Computed values

With r²SCAN+rVV10 shifted to the HSE06 gap, we obtain for TiZrS6 (#6) a long-wavelength index of refraction of 2.90, an electronic contribution to the dielectric constant of 8.40, an index of refraction at 589 nm of 3.41, a birefringence in the long-wavelength limit of 0.316, a Δn at 589 nm of 0.813 and a direct optical absorption onset E_onset at 1 μm⁻¹ of 1.68 eV.
Calculations on Mo2Tl3NaO8 (#164) with r²SCAN shifted to the HSE06 gap yield a long-wavelength index of refraction of 2.08, an electronic contribution to the dielectric constant of 4.33, an index of refraction at 589 nm of 2.14, a birefringence in the long-wavelength limit of 0.043, a Δn at 589 nm of 0.045 and a Vd of 24.
Calculations on PbGe2Br6 (#12) with r²SCAN+rVV10 shifted to the HSE06 gap yield a long-wavelength index of refraction of 2.33, an electronic contribution to the dielectric constant of 5.44, an index of refraction at 589 nm of 2.47, a birefringence in the long-wavelength limit of 0.085, a Δn at 589 nm of 0.102 and a Vd of 13.
Calculations on BaMgSbF7 (P21/c) with r²SCAN shifted to the HSE06 gap yield a long-wavelength index of refraction of 1.58, an electronic contribution to the dielectric constant of 2.49, an index of refraction at 589 nm of 1.60, a birefringence in the long-wavelength limit of 0.013, a Δn at 589 nm of 0.015 and a Vd of 47.
Calculations on AlCdSbS (#160) with r²SCAN+rVV10 shifted to the HSE06 gap yield a long-wavelength index of refraction of 2.72, an electronic contribution to the dielectric constant of 7.37, an index of refraction at 589 nm of 3.02, a birefringence in the long-wavelength limit of 0.027, a Δn at 589 nm of 0.124 and a direct optical absorption onset E_onset at 1 μm⁻¹ of 2.06 eV.
Calculations on PaFeF6 (#71) with r²SCAN+U shifted to the HSE06 gap yield a long-wavelength index of refraction of 1.43, an electronic contribution to the dielectric constant of 2.04, an index of refraction at 589 nm of 1.44, a birefringence in the long-wavelength limit of 0.008, a Δn at 589 nm of 0.009 and a Vd of 61.
Calculations on Ni5Li3OF11 (#1) with r²SCAN+U shifted to the HSE06 gap yield a long-wavelength index of refraction of 1.56, an electronic contribution to the dielectric constant of 2.44, an index of refraction at 589 nm of 1.58, a birefringence in the long-wavelength limit of 0.032, a Δn at 589 nm of 0.036 and a Vd of 54.
With r²SCAN+rVV10 shifted to the HSE06 gap, we obtain for PuPdCl6 (#12) a long-wavelength index of refraction of 2.20, an electronic contribution to the dielectric constant of 4.83, an index of refraction at 589 nm of 3.08, a birefringence in the long-wavelength limit of 0.480, a Δn at 589 nm of 2.266 and a direct optical absorption onset E_onset at 1 μm⁻¹ of 2.00 eV.
With r²SCAN+U shifted to the HSE06 gap, we obtain for UBaKCl6 (#163) a long-wavelength index of refraction of 1.65, an electronic contribution to the dielectric constant of 2.71, an index of refraction at 589 nm of 1.68, a birefringence in the long-wavelength limit of 0.038, a Δn at 589 nm of 0.042 and a Vd of 22.
With r²SCAN shifted to the HSE06 gap, we obtain for K3TbP2O8 (#11) a long-wavelength index of refraction of 1.64, an electronic contribution to the dielectric constant of 2.69, an index of refraction at 589 nm of 1.65, a birefringence in the long-wavelength limit of 0.012, a Δn at 589 nm of 0.013 and a Vd of 72.
With r²SCAN+U shifted to the HSE06 gap, we obtain for FeCaBaF7 (#14) a long-wavelength index of refraction of 1.53, an electronic contribution to the dielectric constant of 2.34, an index of refraction at 589 nm of 1.54, a birefringence in the long-wavelength limit of 0.021, a Δn at 589 nm of 0.023 and a Vd of 62.
Calculations on LiMnO(AsO4) (P-1) with r²SCAN+U shifted to the HSE06 gap yield a long-wavelength index of refraction of 2.17, an electronic contribution to the dielectric constant of 4.69, an index of refraction at 589 nm of 2.29, a birefringence in the long-wavelength limit of 0.243, a Δn at 589 nm of 0.293 and a Vd of 11.
With r²SCAN shifted to the HSE06 gap, we obtain for In2Sr3O5F2 (#139) a long-wavelength index of refraction of 1.78, an electronic contribution to the dielectric constant of 3.17, an index of refraction at 589 nm of 1.81, a birefringence in the long-wavelength limit of 0.027, a Δn at 589 nm of 0.031 and a Vd of 37.
With r²SCAN shifted to the HSE06 gap, we obtain for In5Y3S12 (#11) a long-wavelength index of refraction of 2.61, an electronic contribution to the dielectric constant of 6.79, an index of refraction at 589 nm of 2.82, a birefringence in the long-wavelength limit of 0.069, a Δn at 589 nm of 0.101 and a direct optical absorption onset E_onset at 1 μm⁻¹ of 2.55 eV.
Calculations on NpMnRa2O6 (#225) with r²SCAN+U shifted to the HSE06 gap yield a long-wavelength index of refraction of 2.31, an electronic contribution to the dielectric constant of 5.34, an index of refraction at 589 nm of 2.51, a direct optical absorption onset E_onset at 1 μm⁻¹ of 2.71 eV, a computed optical absorption onset relative to Eg of 0.08 eV and a direct optical absorption onset E_onset at 10 μm⁻¹ of 2.94 eV.
With r²SCAN shifted to the HSE06 gap, we obtain for VBi25O40 (#5) a long-wavelength index of refraction of 2.36, an electronic contribution to the dielectric constant of 5.55, an index of refraction at 589 nm of 2.47, a birefringence in the long-wavelength limit of 0.003, a Δn at 589 nm of 0.004 and a Vd of 16.
Calculations on BiAg2KF8 (#2) with r²SCAN shifted to the HSE06 gap yield a long-wavelength index of refraction of 1.74, an electronic contribution to the dielectric constant of 3.04, an index of refraction at 589 nm of 1.83, a birefringence in the long-wavelength limit of 0.219, a Δn at 589 nm of 0.286 and a Vd of 5.7.
With r²SCAN shifted to the HSE06 gap, we obtain for CuCs2F4 (#64) a long-wavelength index of refraction of 1.52, an electronic contribution to the dielectric constant of 2.31, an index of refraction at 589 nm of 1.53, a birefringence in the long-wavelength limit of 0.007, a Δn at 589 nm of 0.010 and a Vd of 63.
Calculations on elpasolite Cs2NaYBr6 (Fm-3m) with r²SCAN+rVV10 shifted to the HSE06 gap yield a long-wavelength index of refraction of 1.75, an electronic contribution to the dielectric constant of 3.08, an index of refraction at 589 nm of 1.79, a Vd of 33, a direct optical absorption onset E_onset at 1 μm⁻¹ of 5.61 eV and a computed optical absorption onset relative to Eg of 0.16 eV.
With r²SCAN shifted to the HSE06 gap, we obtain for V6BaCs4O18 (#161) a long-wavelength index of refraction of 1.84, an electronic contribution to the dielectric constant of 3.37, an index of refraction at 589 nm of 1.88, a birefringence in the long-wavelength limit of 0.013, a Δn at 589 nm of 0.012 and a Vd of 25.
Calculations on NaOsF8 (P4/nmm) with r²SCAN shifted to the HSE06 gap yield a long-wavelength index of refraction of 1.75, an electronic contribution to the dielectric constant of 3.07, an index of refraction at 589 nm of 1.80, a birefringence in the long-wavelength limit of 0.040, a Δn at 589 nm of 0.016 and a Vd of 15.
With r²SCAN+U+rVV10 shifted to the HSE06 gap, we obtain for VCd3Cl8 (#166) a long-wavelength index of refraction of 1.86, an electronic contribution to the dielectric constant of 3.45, an index of refraction at 589 nm of 1.89, a birefringence in the long-wavelength limit of 0.061, a Δn at 589 nm of 0.069 and a Vd of 34.
With r²SCAN shifted to the HSE06 gap, we obtain for TlIn(SeO4)2 (C2/m) a long-wavelength index of refraction of 1.78, an electronic contribution to the dielectric constant of 3.18, an index of refraction at 589 nm of 1.82, a birefringence in the long-wavelength limit of 0.056, a Δn at 589 nm of 0.060 and a Vd of 34.
Calculations on LiAlSiO4·H2O (Pna21) with r²SCAN shifted to the HSE06 gap yield a long-wavelength index of refraction of 1.51, an electronic contribution to the dielectric constant of 2.27, an index of refraction at 589 nm of 1.52, a birefringence in the long-wavelength limit of 0.022, a Δn at 589 nm of 0.022 and a Vd of 80.
With r²SCAN+rVV10 shifted to the HSE06 gap, we obtain for CuLa2CsSe3S (#63) a long-wavelength index of refraction of 2.44, an electronic contribution to the dielectric constant of 5.94, an index of refraction at 589 nm of 2.63, a birefringence in the long-wavelength limit of 0.099, a Δn at 589 nm of 0.156 and a direct optical absorption onset E_onset at 1 μm⁻¹ of 2.89 eV.
Calculations on MgSbF6 (#148) with r²SCAN shifted to the HSE06 gap yield a long-wavelength index of refraction of 1.71, an electronic contribution to the dielectric constant of 2.92, an index of refraction at 589 nm of 0.96, a birefringence in the long-wavelength limit of 0.144, a Δn at 589 nm of 0.821 and a direct optical absorption onset E_onset at 1 μm⁻¹ of 1.70 eV.
Calculations on URb2As2S6 (#12) with r²SCAN+rVV10 shifted to the HSE06 gap yield a long-wavelength index of refraction of 2.39, an electronic contribution to the dielectric constant of 5.71, an index of refraction at 589 nm of 3.07, a birefringence in the long-wavelength limit of 0.264, a Δn at 589 nm of 0.880 and a direct optical absorption onset E_onset at 1 μm⁻¹ of 2.06 eV.
With r²SCAN+rVV10 shifted to the HSE06 gap, we obtain for AlRbBr4 (#62) a long-wavelength index of refraction of 1.71, an electronic contribution to the dielectric constant of 2.91, an index of refraction at 589 nm of 1.73, a birefringence in the long-wavelength limit of 0.009, a Δn at 589 nm of 0.009 and a Vd of 38.
With r²SCAN shifted to the HSE06 gap, we obtain for PaNS (#129) a long-wavelength index of refraction of 3.52, an electronic contribution to the dielectric constant of 12.4, an index of refraction at 589 nm of 4.11, a birefringence in the long-wavelength limit of 0.216, a Δn at 589 nm of 0.145 and a direct optical absorption onset E_onset at 1 μm⁻¹ of 1.32 eV.
Calculations on Cs3PO4 (#62) with r²SCAN shifted to the HSE06 gap yield a long-wavelength index of refraction of 1.65, an electronic contribution to the dielectric constant of 2.73, an index of refraction at 589 nm of 1.67, a birefringence in the long-wavelength limit of 0.005, a Δn at 589 nm of 0.005 and a Vd of 56.
With r²SCAN shifted to the HSE06 gap, we obtain for WLaN3 (#160) a long-wavelength index of refraction of 3.21, an electronic contribution to the dielectric constant of 10.3, an index of refraction at 589 nm of 3.60, a birefringence in the long-wavelength limit of 0.344, a Δn at 589 nm of 0.462 and a direct optical absorption onset E_onset at 1 μm⁻¹ of 2.72 eV.
Calculations on C8H9N3O3 (P21) with r²SCAN+rVV10 shifted to the HSE06 gap yield a long-wavelength index of refraction of 1.77, an electronic contribution to the dielectric constant of 3.14, an index of refraction at 589 nm of 1.82, a birefringence in the long-wavelength limit of 0.110, a Δn at 589 nm of 0.119 and a direct optical absorption onset E_onset at 1 μm⁻¹ of 3.81 eV.